Mg2Cd5Te7 in R3m, +2.25% biaxial strain in the (0001) plane, other dimensions held | r2SCAN | mh* (harmonic average over directions) 0.313 m₀ | E_strain 9.154 meV per atom | ⟨σ∥⟩ (tension positive) 1.907 GPa